We ran HSE06 on HfZnNi [I4mm] (remark: doubtful: it includes the strain energy of another functional's geometry) and found that its E_form is -0.3 eV/atom.
When CdPbGe2P4 [I-4] is calculated with HSEsol, the density of states N(E) averaged over approximately E_F ± 0.4 eV is 0.088 states/eV per atom.
We ran PET-MAD-S 1.6 (machine-learned potential) on Ga2Al3BN2As4 [Cm] and found that its shear modulus (VRH average) is 47.88 GPa, its VRH-averaged elastic modulus E is 121.4 GPa, its highest zone-center phonon frequency of the computed cell is 879.0 cm⁻¹, its Poisson's ratio (Voigt–Reuss–Hill average) is 0.268, its longitudinal acoustic velocity (polycrystalline average) is 5.819 km s⁻¹ and its transverse elastic wave velocity in the polycrystal is 3.275 km s⁻¹.
We ran PBEsol on InTe [Immm] and found that its shear modulus (VRH average) is 25.92 GPa, its VRH-averaged elastic modulus E is 66.29 GPa, its highest zone-center phonon frequency of the computed cell is 159.9 cm⁻¹, its Poisson's ratio (Voigt–Reuss–Hill average) is 0.279, its longitudinal acoustic velocity (polycrystalline average) is 3.483 km s⁻¹ and its transverse elastic wave velocity in the polycrystal is 1.929 km s⁻¹.
We ran r²SCAN on YAuAgIn [F-43m] and found that its E_form is -0.6 eV/atom.
When PbSi3CGe3 [Amm2] (+2.25% biaxial strain parallel to (010)) is calculated with PBEsol (remark: without LO-TO splitting), the highest-frequency Γ mode without LO–TO splitting is 628 cm⁻¹.
When MoC [Cmcm] (at 12 GPa) is calculated with PET-OMAD-S (machine-learned potential), the mean atomic volume is 10 Å3/atom.
When Ti2MoS5Se [P3m1] is calculated with r2SCAN+rVV10, the density of states N(E) averaged over approximately E_F ± 0.2 eV is 0.269 states/eV per atom.
We ran LDA on Sn5SiAs6 [Cm] and found that its calculated bandgap is 0.2 eV.
When ScGaO3 [Pcca] is calculated with PBEsol, the transverse elastic wave velocity in the polycrystal is 3.572 km s⁻¹ and the Θ_D (elastic) is 525.4 K.
When Ti2PtPdGa2 [P-6m2] (at 12 GPa) is calculated with HSE06, the mean atomic volume is 14 Å3/atom.
We ran PBEsol on Mg5ZnO6 [P4/mmm] (+2% biaxial strain parallel to (001)) and found that its lowest optical-branch frequency at the BZ center (negative for an imaginary mode) is 119.8 cm⁻¹, its average κ_L at 300 K is 15.33 W/(m K), its κ_L (⊥ c, 300 K) is 17.55 W/(m K), its c-axis κ_lat at 300 K is 10.88 W/(m K) and its mean phonon thermal conductivity κ_ph at 300 K, excluding phonon-isotope scattering is 15.80 W/(m K).
We ran HSE06 on Ba2AsI [R3m] (remark: doubtful: it includes the strain energy of another functional's geometry) and found that its E_form is -1.7 eV/atom.
When ordered Mg0.5Cd0.5O [R3m] (+2.4% biaxial strain parallel to (0001)) is calculated with B1WC, the calculated bandgap is 2.0 eV.
We ran PBEsol on Y2PdZnAl4 [Amm2] (remark: without LO-TO splitting) and found that its highest-frequency Γ mode without LO–TO splitting is 359 cm⁻¹.
When K2Li2PbO4 [C2/m] is calculated with PBEsol, the lowest optical-branch frequency at the BZ center (negative for an imaginary mode) is 73.08 cm⁻¹.
We ran r²SCAN on Ni8Al3B [P422] and found that its density of states N(E) averaged over approximately E_F ± 0.4 eV is 0.675 states/eV per atom.
When InAl2NP2 [Imm2] is calculated with r²SCAN, the lattice parameter a is 3.769 Å, the length of lattice vector b is 11.06 Å, the lattice constant c is 5.256 Å, the ρ is 3.710 g/cc, the average nearest-neighbor distance ⟨d_NN⟩ is 2.098 Å and the minimum first-shell distance around In is 2.261 Å.
We ran r2SCAN+D3(BJ) on ZrSn2Se4Te2 [P3m1] (remark: without LO-TO splitting) and found that its highest-frequency Γ mode without LO–TO splitting is 247 cm⁻¹.
We ran PET-MAD-S 1.6 (machine-learned potential) on ordered LaTe0.5S0.5 [R3m] and found that its E_form is -2.1 eV/atom.
When ordered Mg0.5Zn0.5KF3 [Fm-3m] is calculated with GAM, the K_0 is 70 GPa.
We ran r²SCAN on MoN2 [P-6m2] (-3% (0001) biaxial strain, out-of-plane dimension fixed) and found that its lowest optical-branch frequency at the BZ center (negative for an imaginary mode) is 612.7 cm⁻¹.
We ran r²SCAN on Ir4Ga3Zn [P4/mmm] and found that its density of states N(E) averaged over approximately E_F ± 0.2 eV is 0.169 states/eV per atom.
When Ti2PtPd [Cmmm] is calculated with SCAN, the density of states N(E) averaged over approximately E_F ± 0.2 eV is 1.063 states/eV per atom and the ⟨v_F⟩ is 3.769 10⁵ m/s.